First-principles data

Crystal, Space group, System, Functional, Result
F2 H1 Li1, R-3m, -, LDA, volume per atom 8.0 Å^3/atom
S3 Sn1, P2₁/m, at p = 1.5 GPa, QSGW, calculated smallest direct gap 0.870 eV; median optical transition energy 2.802 eV
Au5 Pd4, I4/mmm, -, LDA, N(E) within ~0.2 eV of EF 0.550 states/eV per atom
K2 O6 Ta1 Zr1, Fm-3m, -, N12, bulk modulus B0 168 GPa